First-principles data

| Crystal | Space group | Case | Functional | Remark | Result |
|---|---|---|---|---|---|
| m-phase HfO2(010) film between TiN(001) contacts with 3.7 added oxygen atoms per square nanometer | - | Ti atom (bonded to 5 N at 1.94 to 2.15 Å; 2.3 Å from the defect's centre; in the electrode's outer plane) at an O vacancy (2.0 Å into the monoclinic HfO2(010) from the electrode's outer plane) in a stack | DFT (r2SCAN) | one small model of the interface; a lower structure may be missing | Bader charge of Ti (ground state) 1.83 e |
| pair of neutral S and W atoms in vacuum | - | lowest-energy spin-unrestricted solution found | scalar-relativistic ωB97M-V | unlike r2SCAN's | net number of unpaired spins (1.3 Å apart) 2; net number of unpaired spins (1.4 Å apart) 2; net number of unpaired spins (1.5 Å apart) 2; net number of unpaired spins (1.6 Å apart) 2; net number of unpaired spins (1.8 Å apart) 2; net number of unpaired spins (2 Å apart) 2 |
| WFCl4 → WCl4 + F (gas phase) | - | - | B2GP-PLYP-D3(BJ)//ωB97X-D3(BJ) | not checked against measurements | bond dissociation energy at 0 K 4.34 eV |
| Al(Me-amd)(C2H5)2 adsorbed on Al-terminated θ-CuAl2(001) | - | Me-amd: N,N'-dimethylacetamidinate | RPBE//rev-vdW-DF2 | the same calculation in rev-vdW-DF2 missed its lab check | adsorption energy (negative if bound) 0.08 eV; formation energy (against Al(s), CH4(g), NH3(g) and H2(g)) 7.64 eV |
| clean W(110) | - | reaction C5H13O2Si* → C3H7* + C2H6O2Si* at a full inhibitor layer of trimethoxy(propyl)silane (bound by Si(nPr)(OMe)3 → SiC5H13O2* + CH2O* + ½ H2; 2.0 per nm²), in-plane cell area 1.48 nm² | transition-state theory on rev-vdW-DF2//r²SCAN+rVV10 | r2SCAN+rVV10 missed its lab check on layers' densities and losses; an unconfirmed saddle; the product can fall back, so it assumes a further step that takes 1 s; the products may lie far above their lowest places; with estimated vibrations | log10 of the net rate per site in s⁻¹, ignoring competing reactions (150 °C) -12.8; log10 of the net rate per site in s⁻¹, ignoring competing reactions (250 °C) -10.4; log10 of the net rate per site in s⁻¹, ignoring competing reactions (350 °C) -8.7; log10 of the net rate per site in s⁻¹, ignoring competing reactions (450 °C) -7.5 |
| β-Si3N4(10-10) after 2.3 exchange reactions per nm² on the bare surface, each replacing 2 N with 3 O | - | 1.32 nm² slab cell | RPBE//r²SCAN+rVV10 | a rebuilt layer, which a real surface needn't reach | shift of the vacuum level from the unmodified surface (against the potential deep in the slab) -0.20 eV |
| an O vacancy near the interface of monoclinic HfO2(001) on amorphous SiO2 | - | 0.7 Å into the monoclinic HfO2 from interface 1 | DFT (r2SCAN) | one site in one model; shallow levels aren't counted | stable charge with the Fermi level at the VBM of monoclinic HfO2 2 e; stable charge with the Fermi level at the CBM of monoclinic HfO2 0.00 e |
| alpha-GeSe | Pnma | Si on Se's site | r²SCAN+rVV10 | - | distance from the Si atom to its nearest neighbour, Ge (charge 0) 2.46 Å; displacement of the Si atom from the lattice site (charge 0) 0.75 Å; distance from the Si atom to its nearest neighbour, Ge (charge -2) 2.43 Å; displacement of the Si atom from the lattice site (charge -2) 0.10 Å |